Calculated properties

Q: What does DFT-HSE06 give for Y4Ni2ZnGa [No. 166]?
A: The E_form is -0.4 eV per atom.

Task: estimate the OFR2 result for Sr4MgO5 [No. 139].
Answer: orientationally averaged effective hole mass (harmonic average) 1.026 mₑ

Q: What does DFT-HSE06 give for SrMg2Li6 [Immm]?
A: The near-Fermi-level density of states (DOS, window half-width ≈ 0.2 eV) is 0.500 states/eV per atom.

Task: estimate the DFT-HSE06 result for Sr2UP2O10 [No. 12].
Answer: cell volume per atom 14 A^3/atom

Task: estimate the DFT-r2SCAN result for LaAg2Si2 [No. 139].
Answer: E_form -0.5 eV per atom

Q: What does PET-OMat-S (machine-learned potential) give for Ta3NbFe4Co4Ga4 [P-43m] (-3% biaxial strain in the (111) plane)?
A: The strain-induced change in total energy is 30.63 meV per atom and the average in-plane normal stress (+ tensile, − compressive) is -12.99 GPa.

Task: estimate the DFT-PBEsol result for stannite CuMn2InSe4 (-1% axial strain in the [110] direction).
Answer: electron effective mass 0.27 mₑ

Q: What does DFT-r2SCAN give for Mg7CuO8 [No. 166] (at a pressure of 15 GPa)?
A: The cell volume per atom is 9 A^3/atom.

Task: estimate the DFT-r2SCAN result for In5Ga2N7 [No. 160].
Answer: elastic constant C33 298.3 GPa, elastic constant C44 52.36 GPa, Voigt-Reuss-Hill Poisson ratio ν_VRH 0.317, Vickers hardness HV from an empirical formula 9.427 GPa, longitudinal sound velocity vl (polycrystalline) 5.906 km s⁻¹ and polycrystalline shear wave velocity 3.054 km s⁻¹

Task: estimate the DFT-PBEsol result for Ta2MnNi [No. 123] (in the unit cell of Ta2MnRu).
Answer: calculated VBM–CBM gap 0.0 eV

Q: What does EAM (force field) give for MgCo2 [No. 227] (remark: without LO-TO splitting)?
A: The maximum zone-center phonon frequency (no LO-TO splitting) is 312 cm⁻¹.

Q: What does PBEsol+SOC give for Mn6Te5S [No. 155] (remark: not the ground state)?
A: The total magnetic moment per atom is 1.8 μ_B/atom.